Computed values

Crystal & Space group & Method & Result \\
\hline
Ti6PdC4 & Cmcm, No. 63 & r2SCAN & 3d-projected local density of states at the Fermi level per eV per titanium atom 0.49; 4d-projected local density of states at the Fermi level per eV per palladium atom 0.19; 2p-projected local density of states at the Fermi level per eV per carbon atom 0.069 \\
YZr2F11 & Ibam, No. 72 & r2SCAN & energy separation between the two highest valence bands 0.00 eV \\
Ca3Pd3Zn & Cmcm, No. 63 & r2SCAN & energy width ΔE of the hyperbolic window 0.00 eV; interband ε_2 averaged over 800–2500 nm 37 \\
CaPt2Si3 & C2/m, No. 12 & r2SCAN & interband ε_2 averaged over 800–2500 nm 31 \\
RhTe5 & Cmmm, No. 65 & r²SCAN+rVV10 & average Bader volume per Rh atom 19.1 Å3; average Bader volume per Te atom 31.0 Å3 \\
C6H4F3N & P2_12_12_1, No. 19 & r²SCAN+rVV10 & b-axis electron effective mass 2.6 m_e; m_e* along c 2.7 m_e; electron effective mass along a 3.3 m_e \\
Ca2PtCu2 & Immm, No. 71 & r2SCAN & imaginary part of the interband dielectric function at 3 eV 9.5; imaginary part of the interband dielectric function at 5 eV 4.8 \\
PdAu5In2 & Pbam, No. 55 & r2SCAN & CIE L* 81; a* (CIELAB colour) 0.00; CIELAB b* 4; C* 4 \\
KTlAgCl6 & C2 & HSE06 & calculated min. direct gap 1.73 eV; calculated electronic band gap E_g with SOC included 1.63 eV \\
CsRb3Mg2Sn2 & Pm & r2SCAN & conduction-band effective mass 0.32 m_e \\
LaRhIrO6 & P-31c, No. 163 & r2SCAN & convex hull distance ΔE_hull 47 meV/atom; cohesion energy 5.41 eV/atom; ρ 7.24 g cm⁻³; formation energy with SOC -1.695 eV/atom \\
Ca3Au4Sn4 & Immm, No. 71 & r2SCAN & volume 24 Å³/atom \\
CsAc(CO3)2 & C2/c, No. 15 & r2SCAN & Cs 5p orbital occupancy per atom 5.9; centroid of the occupied Cs 5p PDOS (E_VBM = 0) -6.21 eV; Ac 6d orbital occupancy per atom 1.0; centroid of the occupied Ac 6d PDOS (E_VBM = 0) -3.90 eV; Ac 5f orbital occupancy per atom 0.4; centroid of the occupied Ac 5f PDOS (E_VBM = 0) -3.11 eV \\
Ba3ZnGe2O8 & P-3m1, No. 164 & r2SCAN & bulk modulus B_0 97 GPa \\
Sc3AgC & R-3c, No. 167 & r2SCAN & ΔH_f -0.5 eV/atom \\
BaPd4As3 & P4/mmm, No. 123 & r2SCAN & Drude plasma frequency 4.20 eV; root-mean-square Fermi velocity 5.12 ×10⁵ m/s; product of resistivity and mean free path 14.7 ×10⁻¹⁶ Ω m²; minimum plasma frequency 1.83 eV; maximum plasma frequency 4.98 eV; product of resistivity and electron mean free path along the most favourable axis 10.6 ×10⁻¹⁶ Ω m² \\
KSr2NpCl8 & Pmmm, No. 47 & r²SCAN+rVV10 & calculated E_gap 1.9 eV \\
Ca2Ta2O7 & Cmcm, No. 63 & r²SCAN + SOC & spin splitting ΔE_VB 0.00 meV; valence-band spin-splitting strength α_v 0.00 eV Å; conduction-band spin splitting 0.00 meV; conduction-band spin-splitting coefficient α 0.00 eV Å \\
Ti6GaSb & Amm2, No. 38 & r2SCAN & volume 17 Å³/atom \\
CrF3 & C2/m, No. 12 & r²SCAN+U+rVV10 & net magnetization 0.8 Bohr magnetons per atom \\
Tl3GeTe3 & P-1, No. 2 & r²SCAN+rVV10 & Tl 6s orbital occupancy per atom 1.9; centroid of the occupied Tl 6s PDOS (E_VBM = 0) -4.97 eV; Tl 6p orbital occupancy per atom 1.1; Ge 4s orbital occupancy per atom 1.4; centroid of the occupied Ge 4s PDOS (E_VBM = 0) -9.21 eV; Ge 4p orbital occupancy per atom 2.5 \\
Cu2CdSiTe2Se2 & Fmm2, No. 42 & r²SCAN+rVV10 & bulk modulus B_0 62 GPa \\
cubic antiperovskite Mg3SbN & - & r2SCAN & bulk modulus divided by modulus of rigidity 1.26; longitudinal speed of sound 6.48 km s⁻¹; speed of sound (transverse waves) 4.02 km s⁻¹; mean sound speed 4.44 km s⁻¹; Θ_D 520 K; amorphous limit of the lattice thermal conductivity 1.3 W m-1 K-1 \\
Ce2NdY3N6 & C2/m, No. 12 & r2SCAN & M_tot (excl. Nd 4f) 0.00 μB per formula unit \\